Simulation summary

HSE06 on r2SCAN geometries gives an O atom (bonded to 2 In and 1 Ga; to 3 In and 1 Ga without the defect; 3.57 Å from the defect) at an O vacancy (charge 0; the missing O was bonded to 1 In, 1 Ga and 1 Zn; nearest metals Zn at 1.3 Å, Ga at 2.0 Å, In at 2.4 Å, Ga at 3.2 Å and Ga at 3.5 Å) in a-InGaZnO4 (cooling rate 270 K/ps) (remark: such values missed their lab check; a learned potential made the glass) a ¹⁷O quadrupolar coupling constant C_Q of 4.93 MHz.
DFT-r2SCAN gives an O atom (bonded to 3 In; 3.84 Å from the defect) at interstitial H (charge -1; as a hydroxyl; nearest metals In at 2.5 Å, In at 2.6 Å, In at 2.8 Å, In at 2.8 Å and Zn at 3.4 Å) in amorphous In-Ga-Zn oxide (In:Ga:Zn = 10:1:1) (remark: such values missed their lab check; a learned potential made the glass; it may ionize in a larger cell; metals trap two of the electrons, and in HSE06 such forms are almost never as stable as charge +1) a ¹⁷O quadrupolar coupling constant C_Q of 4.70 MHz and a η (EFG) of 0.32.
HSE06 on r2SCAN geometries predicts that an O atom (bonded to 2 Ga; 3.45 Å from the defect) at an O vacancy holding one H (charge -1; as H on metal; the missing O was bonded to 1 In, 2 Ga and 1 Zn; nearest metals Zn at 1.5 Å, Ga at 1.8 Å, Ga at 2.1 Å, Zn at 2.6 Å and In at 3.6 Å) in amorphous In-Ga-Zn oxide (In:Ga:Zn = 2:3:1) (remark: such values missed their lab check; a learned potential made the glass; metals trap two of the electrons, and in HSE06 such forms are almost never as stable as charge +1) has a ¹⁷O quadrupolar coupling constant C_Q of -5.33 MHz.
LAK on r2SCAN geometries gives an O atom (bonded to 1 In and 2 Zn; 3.43 Å from the defect) at an O vacancy (charge 0; the missing O was bonded to 1 In, 1 Ga and 2 Zn; nearest metals In at 1.4 Å, Zn at 1.8 Å, Zn at 2.6 Å, Ga at 3.0 Å and Ga at 3.6 Å) in amorphous In-Ga-Zn oxide (In:Ga:Zn = 3:1:2) (remark: such values missed their lab check; a learned potential made the glass) a ¹⁷O quadrupolar coupling constant C_Q of 2.91 MHz.
DFT-r2SCAN gives an O atom (bonded to 1 In and 2 Ga; 3.81 Å from the defect) at interstitial H (charge +1; as a hydroxyl; nearest metals Zn at 2.4 Å, Ga at 2.4 Å, In at 2.4 Å, Ga at 2.8 Å and In at 2.8 Å) in amorphous mixed oxide of indium, gallium and zinc in the atomic proportions 1:2:1 (remark: such values missed their lab check; a learned potential made the glass) a ¹⁷O quadrupolar coupling constant C_Q of 5.34 MHz and a η (EFG) of 0.36.
LAK on r2SCAN geometries predicts that an O atom (bonded to 3 In and 1 Ga at 1.94 to 2.29 Å) in amorphous mixed oxide of indium, gallium and zinc in the atomic proportions 2:2:1 (melt-quench model no. 3, without defects) (remark: such values missed their lab check; a learned potential made the glass; the sign means little, as η is near 1) has a ¹⁷O quadrupolar coupling constant C_Q of 1.79 MHz.
LAK on r2SCAN geometries gives an O atom (bonded to 3 In and 1 Zn at 1.96 to 2.25 Å) in amorphous mixed oxide of indium, gallium and zinc in the atomic proportions 2:1:1 (melt-quench model no. 1, without defects) (remark: such values missed their lab check; a learned potential made the glass) a ¹⁷O quadrupolar coupling constant C_Q of 2.40 MHz.
LAK on r2SCAN geometries gives an O atom (bonded to 2 Ga and 1 Zn; 2.99 Å from the defect) at interstitial H (charge -1; as a hydroxyl; nearest metals Ga at 2.3 Å, Zn at 2.4 Å, Ga at 2.5 Å, Ga at 2.6 Å and Ga at 2.7 Å) in amorphous Ga-Zn oxide (Ga:Zn = 5:1) (remark: such values missed their lab check; a learned potential made the glass; metals trap two of the electrons, and in HSE06 such forms are almost never as stable as charge +1; includes a lasting rearrangement of the glass) a ¹⁷O quadrupolar coupling constant C_Q of 5.02 MHz.